DFT results

r2SCAN ΔSCF on r2SCAN+rVV10 geometries predicts that a C atom (in C8H17N2Ni; bonded to 3 H and C; 1.1 Å above the adsorbate-free surface's top heavy atom) of the adsorbed product of the step O-H* + Ni(iPr-amd)2 → O-Ni(iPr-amd)* + HiPr-amd (iPr-amd = N,N'-diisopropylacetamidinato) on α-cristobalite SiO2(101) with 4.9 single silanols per nm² (coverage 0.61 per nm²) (remark: not checked against measurements; the product may have lower forms) has a ΔBE(C 1s) vs. gas-phase CH4 (reference C bonded to 4 H) of -0.96 eV, an initial-state contribution to the C 1s core-level shift relative to C bonded to 4 H in gas-phase CH4 of 0.58 eV and a final-state effect on the C 1s core-electron binding energy shift from C bonded to 4 H in gaseous CH4 of -1.54 eV.
HISS gives near-interface Zn_Hf in an a-HfO2/a-In3GaZn2O8 stack (5.4 Å inside a-HfO2 from interface #1, 6 oxygen neighbours, Fermi level at the amorphous In3GaZn2O8 VBM, relative to bulk hcp Zn and hcp Hf) (remark: one site in one model; a hybrid's energy for a metal is a doubtful reference; not checked against measurements) a defect formation energy in charge state 0 of 9.37 eV, a defect formation energy in charge state -1 of 11.60 eV and a defect formation energy in charge state -2 of 12.83 eV.
LC-ωPBE-D3(BJ)/SMD//B3LYP-D4 with no outer waters gives the aqueous equilibrium [La(C3H2O4)(H2O)8]⁺ + C3H2O4²⁻ ⇌ [La(C3H2O4)2(H2O)7]⁻ + H2O (ligand, in any protonation state: malonate) (remark: the same calculation in ωB97M-V/SMD missed its lab check; the method's mean absolute error on like measurements is 10.4 log units) a log K for binding at 25 °C of 7.0.
HISS predicts that Mo_Ga in monoclinic Ga2O3 (Ga site with O coordination number 6 and average bond distance 2.00 Å, supercell moment 0 μB for charge +3, 1 μB for charge +2, metastable atomic arrangement for charge +3) (remark: such values missed their lab check) has a vertical emission energy for radiative electron capture at charge state +3 of 2.68 eV and a vertical absorption energy for exciting an electron from the defect at charge +2 to the conduction band of 5.15 eV.